Crystal & Symmetry & Case & Functional & Volume [Å³ per atom] \\
\hline
Mg2SnSiN4 & I-4 & +0.75% uniaxial strain along [100] & DFT (LDA) & 12.0 \\
GeGaSbSe4 & I-4m2 & - & DFT-PBEsol & 23.3 \\